Simulation summary

| Compound | System | Functional | Remark | Result |
|---|---|---|---|---|
| amorphous SiOCN with 11% H (modelled as Si40O40N18C10H14) | reaction Si-O + H2 → Si-H + H-O of one molecule with one Si-O bond, at one 1.63 Å bond picked as typical, with the attacked Si bonded to 3 O and 1 C, and the leaving O to 2 Si at an angle of 160° to the bond | PBE0-D3(BJ) on r2SCAN+rVV10 geometries | the glass is a bond-switching model | calculated gap of the cell at Γ (before the molecule comes) 6.67 eV; calculated gap of the cell at Γ (with the molecule beside it, before it reacts) 6.73 eV; calculated gap of the cell at Γ (at the transition state) 6.35 eV; calculated gap of the cell at Γ (in the product) 6.74 eV |
| gas-phase reaction B(CF3)3 → B(CF3)2 + CF3 | - | ωB97M(2)//PBE0-D3(BJ) | not checked against measurements | bond dissociation enthalpy at 298 K 425.1 kJ/mol |
| intermediate in the aqueous cleavage of the Si-N bond of Si(NHSiH3)2(OH)-NHSiH3 (a cluster model of silicon nitride) by H2F3⁻ | 3 further explicit waters, etchant at 1 mol/L, associative path; at this point: adduct | B3LYP-D4/C-PCM | - | Si-N distance (bond to the leaving group) 1.981 Å; Si-F distance (new bond) 1.743 Å; angle between the new bond and the bond to the leaving group 178 degrees |
| MoS₂ (monolayer) after 1:2 replacement of sulfur by oxygen (0.7 S nm⁻² replaced) | reaction S(surface) + O2(g) → 2 O(surface) + 1/2 S2(g), 1.40 nm² cell | HSE06//r2SCAN+rVV10 | not checked against measurements | mean reaction energy (from zero up to this coverage) -0.62 eV |
| surface reaction CH₃OH* → CH₃O* + H* on the Si-terminated MnP-type RhSi(011) surface (axes b < a < c) | - | harmonic transition-state theory on r2SCAN+rVV10//rev-vdW-DF2 | the same calculation in rev-vdW-DF2 missed its lab check on barriers | log10 of the forward rate constant in s⁻¹ (200 °C) 11.0; log10 of the forward rate constant in s⁻¹ (300 °C) 11.2; log10 of the forward rate constant in s⁻¹ (400 °C) 11.4; log10 of the backward rate constant in s⁻¹ (300 °C, per site at unit coverages) 3.2; log10 of the reaction probability per collision from the gas (300 °C) 0.0 |
| slab model of the orthorhombic Pca21 HfO₂ (001) surface (free-standing, 6 cation layers) | polar axis c, with 1 × (NH2⁻ added on the positive face and H⁺ added on the negative face) per 26 Å² cell | HSE06 on r2SCAN+rVV10 geometries | not checked against measurements; sensitive to the arrangement of H | vacuum level at the polarization's positive face minus that at its negative face -1.27 eV |
| short-circuited SrRuO₃/BaTiO₃/SrRuO₃ (001) capacitor with a tetragonal P4mm film and SrO-terminated electrodes | 17 cation planes thick, ending in TiO2, cubic perovskite SrRuO3 strained to fit the film, abrupt single-domain model, planes counted from the interface that the polarization points away from | r2SCAN+rVV10 | not checked against measurements | out-of-plane polar cation-anion offset in cation plane 13 0.09 Å; out-of-plane polar cation-anion offset in cation plane 14 0.07 Å; out-of-plane polar cation-anion offset in cation plane 15 0.08 Å; out-of-plane polar cation-anion offset in cation plane 16 0.07 Å; out-of-plane polar cation-anion offset in cation plane 17 0.05 Å |
| Si(111):H (one H per top Si atom) after 5.2 nm⁻² of the H is displaced by Br | 1.15 nm² cell | r2SCAN+rVV10 | this method missed its lab check on level shifts | highest occupied level of the slab (relative to vacuum) -5.56 eV; lowest unoccupied level of the slab (relative to vacuum) -4.33 eV |
| Ir(111), with a quarter layer of O in fcc hollows (2×2) | surface Ir atom (bonded to 9 Ir, and to N of the adsorbate; 1.1 Å below the adsorbate-free surface's top heavy atom) beside intact adsorbed NMe3, coverage 0.98 per nm² | RPBE ΔSCF on r2SCAN+rVV10 geometries | its lab check passed, but had no case like this | core-level Ir 4f7/2 binding energy (from the Fermi level, calibrated to one measured line) 60.38 eV; core-level Ir 4f7/2 binding-energy shift (relative to the substrate's own line) -0.43 eV |
| dissociation of CF₂BrI into CF₂Br and I in the gas phase | - | CCSD(T)//ωB97X-D3(BJ) | not checked against measurements | bond dissociation energy at 0 K 2.03 eV |
| amorphous In-Ga-Zn oxide (In:Ga:Zn = 4:1:1) | O atom (bonded to 3 In; 3.88 Å from the defect) at interstitial H (charge -1; as a hydroxyl; nearest metals Ga at 2.5 Å, Zn at 2.7 Å, In at 2.7 Å, Zn at 3.1 Å and In at 3.2 Å) | HSE06 on r2SCAN geometries | such values missed their lab check; a learned potential made the glass; it may ionize in a larger cell; metals trap two of the electrons, and in HSE06 such forms are almost never as stable as charge +1 | quadrupole coupling C_Q of ¹⁷O 5.35 MHz |
| amorphous Ga-Zn-O with Ga:Zn = 5:1 | Ga atom (neighbours O at 1.85, 1.91 and 1.92 Å; nearest metal Zn at 2.86 Å; 1.73 Å from the defect) with the most spin in its sphere at an O vacancy holding two H (charge +1; as H2; the missing O was bonded to 3 Ga; nearest metals Ga at 1.7 Å, Ga at 2.6 Å, Ga at 2.8 Å, Ga at 2.9 Å and Ga at 3.4 Å) | DFT (r2SCAN) | not checked against measurements; a learned potential made the glass; this method's Ga and In couplings were 30 to 70% too small in two measured radicals; the isotropic part lacks core polarization; this form is never the stable one in HSE06 | isotropic ⁶⁹Ga hyperfine coupling 4039 MHz; principal ⁶⁹Ga hyperfine value (smallest in size) 3955 MHz; principal ⁶⁹Ga hyperfine value (middle in size) 3956 MHz; principal ⁶⁹Ga hyperfine value (largest in size) 4207 MHz |
| gaseous SbH2(SiH3) | name: dihydrido(silyl)antimony | ωB97M-V//ωB97X-D3(BJ) | not checked against measurements; the ion is at best metastable | adiabatic electron affinity -0.13 eV; anion vertical detachment energy 0.90 eV |
| Si nitride Si-N bond cleavage by H₃PO₄ + H₃O⁺ (Si(NH₂)₃-N(SiH₃)₂ cluster, water as solvent) | 3 further explicit waters, etchant at 1 mol/L, its parts already together, associative path | PBE0-D3(BJ)/SMD//B3LYP-D4 | this method missed its lab check | Gibbs energy of the fourth intermediate relative to the separated reactants (adduct, 25 °C) -141.2 kJ/mol; Gibbs energy of the fifth transition state relative to the separated reactants (3 H transfers, 25 °C) -92.8 kJ/mol; Gibbs energy of the fifth intermediate relative to the separated reactants (adduct, 25 °C) -117.0 kJ/mol; Gibbs energy of the sixth transition state relative to the separated reactants (Si-N breaks, 25 °C) -94.5 kJ/mol; Gibbs energy of the product complex relative to the separated reactants (25 °C) -123.9 kJ/mol |
| slab model of the monoclinic Hf₀.₅Zr₀.₅O₂ (111) surface (P21/c, free-standing, 5 cation layers) | Hf and Zr in alternate planes, with 1 × (O added as a peroxide) on each face per 49 Å² cell | r2SCAN+rVV10 | not checked against measurements; the k-mesh can miss a band edge | electron affinity (from the bulk band edge, face with the higher vacuum level) 3.29 eV; electron affinity (from the bulk band edge, face with the lower vacuum level) 3.21 eV |
| amorphous InGaZnO₄ | Ga atom (with a share of the trapped electrons; neighbours O at 1.94, 1.95 and 1.97 Å; nearest metal Zn at 2.44 Å; 1.47 Å from the defect) at an O vacancy holding one H (charge -1; as H on metal; the missing O was bonded to 3 In and 1 Ga; nearest metals Ga at 1.5 Å, Zn at 1.9 Å, Ga at 2.2 Å, Zn at 3.2 Å and Ga at 3.3 Å) | LAK ΔSCF on r2SCAN geometries | not checked against measurements; a learned potential made the glass; metals trap two of the electrons, and in HSE06 such forms are almost never as stable as charge +1; without the cell's charged background, about 0.2 eV higher per unit of positive charge | core-level Ga 2p binding-energy shift (relative to its element's mean in the defect-free film) -0.26 eV |
| the transition state of the gas-phase ligand exchange WOCl4 + Al(N(CH3)2)3 → WO(N(CH3)2)Cl3 + Al(N(CH3)2)2Cl | singlet path, step 2 of 2 | ωB97X-D3(BJ) | - | Al-Cl distance (bond that the reaction forms) 2.13 Å; Al-Cl Mayer bond order (bond that the reaction forms) 0.99 |
| surface-bound MoO(HCl)(NH)Cl₂ on (001)-oriented, Mo/N-terminated beta-phase Mo₂N | - | rev-vdW-DF2 | some starts fell apart, so it may be short-lived | Mo-N bond length within the adsorbate 1.89 Å; N-H bond length within the adsorbate 1.02 Å; Mo-O bond length within the adsorbate 1.89 Å |
| gas-phase EI fragmentation pathway MoHF₄ + e⁻ → MoHF₃ + F⁺ + 2e⁻ | - | PBE0-D3(BJ)//ωB97X-D3(BJ) | not checked against measurements | thermochemical threshold energy at 0 K 21.18 eV |
| CH₂CHCH adsorbed on the (131) surface of C54-phase TiSi₂ with mixed Si/Ti termination (lattice parameters a < b < c) | - | r2SCAN+rVV10//rev-vdW-DF2 | the same calculation in rev-vdW-DF2 missed its lab check | formation energy (against CH4(g) and H2(g)) 2.35 eV |
| 4H-SiC | (P_C–Nᵢ) defect complex, in its lowest form at each charge | hybrid DFT (HSE06) | not checked against measurements | lowest principal value of the elastic dipole (positive if it expands the crystal) (charge 0) 19.3 eV; middle principal value of the elastic dipole (positive if it expands the crystal) (charge 0) 25.3 eV; highest principal value of the elastic dipole (positive if it expands the crystal) (charge 0) 48.4 eV |
| rutile TiO₂ | V_Ti, charge 0, spin 1, about C1 symmetry, nucleus: O with 1 O at 1.21 Å and 2 Ti at 2.41 to 2.61 Å, 1.21 Å from the atom with the most spin | r2SCAN on HSE06 geometries | the state is in doubt | quadrupole coupling eQVzz/h of ¹⁷O -10.0 MHz; net spin on the atom (in its Voronoi cell) 0.818 electrons |
| the reaction Co(EtCp)* → Co(cyclo[C(CHCH3)CHCHCHCH])* + H* on Co(0001) | - | r2SCAN+rVV10//rev-vdW-DF2 | this method puts whole depositions too far uphill | reaction energy (each species adsorbed separately) 0.09 eV |
| gaseous InF2(OH) | name: difluoro(hydroxo)indium | r2SCAN-D4//ωB97X-D3(BJ) | not checked against measurements | vertical ionization energy 11.90 eV; adiabatic ionization energy 11.04 eV; vertical electron affinity 1.10 eV; adiabatic electron affinity 2.15 eV; anion vertical detachment energy 3.12 eV |
| amorphous In-Zn-O with In:Zn = 1:2 | In atom (bonded to 5 O and 1 H; to 6 O without the defect; 2.17 Å from the defect) at an O vacancy holding two H (charge 0; as two H on metals; the missing O was bonded to 2 In and 2 Zn; nearest metals Zn at 1.9 Å, In at 2.1 Å, In at 2.2 Å, Zn at 3.0 Å and Zn at 3.3 Å) | DFT (r2SCAN) | not checked against measurements; a learned potential made the glass; with the core hole its sign may differ | initial-state In 1s binding-energy shift (relative to its element's mean in the defect-free film) 0.35 eV; initial-state In 1s binding-energy shift (relative to the same atom without the defect) 0.48 eV |
| Ga-doped m-Hf₀.₅Zr₀.₅O₂ (P21/c), 12.5 cat% Ga, with 3.12% compensating O vacancies | clamped to the polar phase's (111) plane at -2% biaxial strain, in its own lowest orientation, one quasi-random Hf14Zr14Ga4O62 cell | r2SCAN+rVV10 | the monoclinic phase is strongly distorted | mean Born effective charge of Ga 3.47 e; mean Born effective charge of Hf 5.12 e; mean Born effective charge of Zr 5.19 e; mean Born effective charge of O -2.55 e |
| an isolated pair of neutral Ni and I atoms | lowest electronic state found, relative to the separate atoms | scalar-relativistic PBE0 | not checked against measurements | interaction energy (2.2 Å apart) -2.939 eV |
| the reaction MoOCl4* + SiI3* → MoOCl3* + SiClI3* on Si-terminated Mo3Si(110) | - | optB88-vdW//rev-vdW-DF2 | the same calculation in rev-vdW-DF2 missed its lab check | activation barrier from the separately adsorbed reactants 1.02 eV |
| CpTiCl3* + Al(CH₃)₂* → CpTiCl2* + Al(CH₃)₂Cl* on the Al-terminated γ-TiAl(110) surface | - | optB88-vdW//rev-vdW-DF2 | the same calculation in rev-vdW-DF2 missed its lab check; only an estimate, as no saddle converged; the top lies below the separated reactants or products | activation barrier from the separately adsorbed reactants -0.01 eV |
| gas-phase ZrCl₄···SiH(CH₃)₃ adduct formed prior to ligand exchange to ZrHCl₃ and SiCl(CH₃)₃ | singlet | ωB97X-D3(BJ) | - | Zr-Cl distance (bond that the reaction breaks) 2.34 Å; Zr-Cl Mayer bond order (bond that the reaction breaks) 1.06; Si-H distance (bond that the reaction breaks) 1.51 Å; Si-H Mayer bond order (bond that the reaction breaks) 0.69; Zr-H distance (bond that the reaction forms) 2.14 Å; Zr-H Mayer bond order (bond that the reaction forms) 0.21 |
| Si(nPr)Cl3 adsorbed on hydroxylated monoclinic ZrO2(-111), with 4.5 bridging OH per nm² | coverage 0.75 per nm², reacted: split into SiC3H7Cl2 (on O and Zr) and Cl (on Zr), 1 Si-Cl bond opened | HSE06-D3//r2SCAN+rVV10 | not checked against measurements; other products may be lower | reactive adsorption energy from the gas (negative if exothermic) -2.87 eV |
| amorphous gallium zinc oxide (Ga:Zn = 2:1 in atomic ratio) with interstitial oxygen | at a site where it rests at charge 0 as a peroxide ion, with O bonded to Zn at 1.94 Å, Ga at 2.20 Å, and O bonded to Ga at 1.90 Å, Zn at 2.00 Å, Fermi level at the conduction band minimum, against ½O2 | hybrid DFT (HSE06) | a learned potential made the glass; not checked against measurements, and a related check on crystals missed; a single hole may be bound too weakly; one site in one model | formation energy (charge -1) 0.25 eV |